Simulation summary

[r2SCAN] Y3InC (Pm-3m): bulk modulus = 83 GPa
[an optimally tuned hybrid (PBE-based, with a spin-orbit correction)] tetragonal CuMg2GaSe4 (I-42m): calculated excess of the least direct gap over the band gap, by the optimally tuned hybrid = 0.00 eV